Ta3Mo3N4 (tantalum molybdenum nitride) (P4mm), O_N (site 4 of 4), doped with 5% oxygen / r²SCAN+D3(BJ)-ATM / DOS near EF (about ±0.4 eV) 0.294 states/eV per atom
CrFeCoSi (chromium iron cobalt silicide) (F-43m), V_Co[0], 32-atom simulation cell / PBE (remark: doubtful) / DOS near EF (about ±0.4 eV) 0.856 states/eV per atom / spin polarisation of the electronic states near the Fermi level 6.26 % / net spin magnetisation per cell 19.07 Bohr magnetons / highest spin moment of any atom 2.320 Bohr magnetons